First-principles data

CNNaO (R3m), at 4 GPa / PBEsol / a-axis lattice constant: 3.397 Å / c: 15.07 Å / D_calc: 2.150 g/cm³ / average nearest-neighbor distance ⟨d_NN⟩: 1.488 Å / min. C–1NN distance: 1.187 Å / longest C–neighbour distance in the first coordination sphere: 1.226 Å; vs experiment: CNNaO (F5_1 type, R3m) at ambient pressure: density 1.937 g/cm³; CNNaO (R3m) at ambient pressure: a = 3.576, c = 15.1 Å
MnMoNi2Ti4 (P4/mmm) / OFR2 / E_form: -0.3 eV/atom
Hf2N4Zr3 (P-3m1) / r2SCAN / a-axis lattice constant: 3.220 Å / c: 13.21 Å / D_calc: 9.609 g/cm³ / average nearest-neighbor distance ⟨d_NN⟩: 2.266 Å / min. Hf–1NN distance: 2.228 Å / longest Hf–neighbour distance in the first coordination sphere: 2.252 Å
AlCr3N2 (P6_3/mmc) / r2SCAN+rVV10 / E_form: -0.5 eV/atom
Nb4MoGa (P4/mcc) / PBEsol / bulk modulus K: 179 GPa
CuLa4Zn3 (Pmm2) / PBEsol / E_form: -0.2 eV/atom
PdSe3Si (C2/m), +1% uniaxial strain along [100] / r2SCAN+rVV10 / atomic volume: 24 Å³ per atom
Fe6InGe (P4/mmm) / r2SCAN / density of states N(E) averaged over approximately E_F ± 0.2 eV: 0.474 states/eV per atom / spin polarization around the Fermi energy: -8.92 % / largest local spin magnetic moment μ_spin: 2.735 μ_B